Simulation summary

GGA-PBEsol predicts that hexagonal CsZnSb (P63/mmc) (remark: doubtful) has a c-axis lattice thermal conductivity at room temperature of 1.006 W/(m·K).
HSE gives Ru2CuPtO8 (Immm) (-1.5% biaxial strain in the (100) plane) a softest optical mode frequency at q = 0 (negative if unstable) of -127.9 1/cm.
rVV10 gives WTiS2Se2 (P-6m2) (on the lattice of WNbS2Se2) a softest optical mode frequency at q = 0 (negative if unstable) of 19.75 1/cm.
HSE06+BSE predicts that trigonal CdBeZn2S4 (P3m1) (+2.25% shear strain between [1-100] and [0001]) has an index of refraction at 589 nm (excitons included) of 2.550.
DFT-LDA gives cubic Y3Al (Pm-3m) a mean atomic volume of 25.2 Å3/atom.
r²SCAN predicts that LuGaCO (R-3m) (remark: without LO-TO splitting) has a maximum zone-center phonon frequency (no LO-TO splitting) of 670 1/cm.
HSE gives Si2CGe (P63mc) a softest optical mode frequency at q = 0 (negative if unstable) of 69.47 1/cm.
GGA-PBEsol predicts that hexagonal ordered TiZnIn0.5Ga0.5 (P-6m2) has a bulk resistivity × MFP, basal plane of 58.65 10⁻¹⁶ Ω m², a ρλ along the c-axis of 46.68 10⁻¹⁶ Ω m², a Poisson's ratio (Voigt–Reuss–Hill average) of 0.238, a longitudinal sound velocity vl (polycrystalline) of 5.440 km/s, a polycrystalline transverse sound velocity of 3.190 km/s and an elastic-constant Debye temperature TD of 417.6 K.
r²SCAN+rVV10 gives orthorhombic TaVIr2O8 (Immm) (-0.5% biaxial strain in the (001) plane) a DOS within ~0.4 eV of EF of 0.303 states/eV per atom, a spin polarisation of the electronic states near the Fermi level of 24.83 % and a maximum spin magnetic moment on a single atom of 1.048 μB.
GGA-PBEsol gives KNaCa2I2Br4 (Amm2) a softest optical mode frequency at q = 0 (negative if unstable) of 32.46 1/cm, an ε∞ (isotropic average) of 3.405 and a zero-frequency electronic refractive index (directional average) of 1.845.
GGA-PBEsol predicts that cubic Rb4HCl3 (Pm-3m) has a compression modulus of 16 GPa.
GGA-PBEsol gives tetragonal PbCd3S4 (I-42m) an elastic-constant Debye temperature TD of 131.5 K.
PET-OMat-S (machine-learned potential) gives orthorhombic SrLuCo4Ge4 (Cmmm) a compression modulus of 105 GPa.
DFT-LDA gives Zr2GaN (R-3m) a ΔEf of -1.37 eV per atom.
GGA-PBEsol predicts that rhombohedral Mg3Rh3In (R-3m) has a ΔEf of -0.44 eV per atom.
PET-OMAD-S (machine-learned potential) predicts that trigonal RbMgBiCl6 (P312) has an elastic stiffness coefficient c44 of 6.35 GPa, a Poisson's ratio (Voigt–Reuss–Hill average) of 0.328, a longitudinal sound velocity vl (polycrystalline) of 2.700 km/s, a polycrystalline transverse sound velocity of 1.367 km/s and an elastic-constant Debye temperature TD of 144.1 K.